With r2SCAN, we obtain for Sc4CuAl3 (P4/mmm) (remark: metallic, and in good metals electrons carry most of the heat) a bulk over shear modulus of 1.88, a longitudinal sound speed of 6.32 km/s, a transverse sound speed of 3.53 km/s, a mean sound speed of 3.93 km/s, a Debye temperature of 440 K and a minimum lattice thermal conductivity of 1.1 W/(m K).

Calculations on Al₃Ag₇Sr₂ (P2/m) with r2SCAN (remark: metallic, and in good metals electrons carry most of the heat) yield a bulk over shear modulus of 2.20, a longitudinal sound speed of 4.13 km/s, a transverse sound speed of 2.20 km/s, a mean sound speed of 2.46 km/s, a Debye temperature of 266 K and a minimum lattice thermal conductivity of 0.63 W/(m K).

With r2SCAN, we obtain for OsSr₂NaO₆ (P2₁/c) a bulk over shear modulus of 2.00, a longitudinal sound speed of 4.85 km/s, a transverse sound speed of 2.66 km/s, a mean sound speed of 2.96 km/s, a Debye temperature of 371 K and a minimum lattice thermal conductivity of 1.0 W/(m K).

Calculations on Ni₃ZnB₄O₁₀ (P1) with r²SCAN+U yield a bulk over shear modulus of 2.56, a longitudinal sound speed of 7.18 km/s, a transverse sound speed of 3.64 km/s, a mean sound speed of 4.08 km/s, a Debye temperature of 575 K and a minimum lattice thermal conductivity of 1.8 W/(m K).

Calculations on SeF (P1) with r²SCAN+rVV10 yield a bulk over shear modulus of 1.88, a longitudinal sound speed of 2.39 km/s, a transverse sound speed of 1.33 km/s, a mean sound speed of 1.49 km/s, a Debye temperature of 162 K and a minimum lattice thermal conductivity of 0.38 W/(m K).

Calculations on AuPdRhHf (Pmmm) with r2SCAN (remark: metallic, and in good metals electrons carry most of the heat) yield a bulk over shear modulus of 2.21, a longitudinal sound speed of 4.67 km/s, a transverse sound speed of 2.48 km/s, a mean sound speed of 2.77 km/s, a Debye temperature of 327 K and a minimum lattice thermal conductivity of 0.84 W/(m K).

Calculations on LaSbO₃ (R3m) with r2SCAN yield a bulk over shear modulus of 3.49, a longitudinal sound speed of 3.72 km/s, a transverse sound speed of 1.69 km/s, a mean sound speed of 1.91 km/s, a Debye temperature of 207 K and a minimum lattice thermal conductivity of 0.52 W/(m K).

With r2SCAN, we obtain for Zn4OF6 (P63mc) a bulk over shear modulus of 3.83, a longitudinal sound speed of 5.58 km/s, a transverse sound speed of 2.45 km/s, a mean sound speed of 2.77 km/s, a Debye temperature of 379 K and a minimum lattice thermal conductivity of 1.2 W/(m K).

With r2SCAN, we obtain for NbNaO₂F₂ (P2₁/c) a bulk over shear modulus of 2.52, a longitudinal sound speed of 4.37 km/s, a transverse sound speed of 2.23 km/s, a mean sound speed of 2.50 km/s, a Debye temperature of 314 K and a minimum lattice thermal conductivity of 0.88 W/(m K).

With r2SCAN, we obtain for Pt₂Pd₃Fe₃ (Cmmm) (remark: metallic, and in good metals electrons carry most of the heat) a bulk over shear modulus of 2.60, a longitudinal sound speed of 4.84 km/s, a transverse sound speed of 2.44 km/s, a mean sound speed of 2.74 km/s, a Debye temperature of 337 K and a minimum lattice thermal conductivity of 0.92 W/(m K).

Calculations on Sn₆InBa₂ (P3̄m1) with r2SCAN (remark: metallic, and in good metals electrons carry most of the heat) yield a bulk over shear modulus of 2.32, a longitudinal sound speed of 3.08 km/s, a transverse sound speed of 1.61 km/s, a mean sound speed of 1.80 km/s, a Debye temperature of 171 K and a minimum lattice thermal conductivity of 0.35 W/(m K).

With r²SCAN+U, we obtain for InGa2MoO6 (C2/c) a bulk over shear modulus of 2.72, a longitudinal sound speed of 6.47 km/s, a transverse sound speed of 3.21 km/s, a mean sound speed of 3.61 km/s, a Debye temperature of 467 K and a minimum lattice thermal conductivity of 1.4 W/(m K).

Calculations on Mg4RhPt (C2/m) with r2SCAN (remark: metallic, and in good metals electrons carry most of the heat) yield a bulk over shear modulus of 1.67, a longitudinal sound speed of 4.47 km/s, a transverse sound speed of 2.58 km/s, a mean sound speed of 2.86 km/s, a Debye temperature of 330 K and a minimum lattice thermal conductivity of 0.80 W/(m K).

Calculations on Al₆ZnAu₂ (Immm) with r2SCAN (remark: metallic, and in good metals electrons carry most of the heat) yield a bulk over shear modulus of 2.08, a longitudinal sound speed of 5.20 km/s, a transverse sound speed of 2.81 km/s, a mean sound speed of 3.14 km/s, a Debye temperature of 358 K and a minimum lattice thermal conductivity of 0.88 W/(m K).

Calculations on iridium dinitride (IrN₂) (P2₁/c) with r2SCAN yield a bulk over shear modulus of 1.63, a longitudinal sound speed of 7.08 km/s, a transverse sound speed of 4.12 km/s, a mean sound speed of 4.57 km/s, a Debye temperature of 650 K and a minimum lattice thermal conductivity of 1.9 W/(m K).

Calculations on Ir₄TaCa₂Ge₃ (P4̄m2) with r2SCAN (remark: metallic, and in good metals electrons carry most of the heat) yield a bulk over shear modulus of 2.75, a longitudinal sound speed of 4.40 km/s, a transverse sound speed of 2.18 km/s, a mean sound speed of 2.44 km/s, a Debye temperature of 276 K and a minimum lattice thermal conductivity of 0.70 W/(m K).